{"formula": "Cd2 La1 Zn3", "sg": "P6/mmm, no. 191", "xc": "r2SCAN-L", "V/N [Å3/atom]": 20.7}
{"formula": "Ta4Nb3", "sg": "P6/mmm", "case": "-1.2% biaxial strain in the (0001) plane", "xc": "PBEsol", "V/N [Å3/atom]": 17.8}
{"formula": "Al2 Zr1", "sg": "P6/mmm, no. 191", "case": "-3% uniaxial deformation along [1-100]", "xc": "HSE06", "V/N [Å3/atom]": 17.8}
{"formula": "Co1 Ni1", "sg": "Pm-3m, no. 221", "xc": "TM", "V/N [Å3/atom]": 10.7}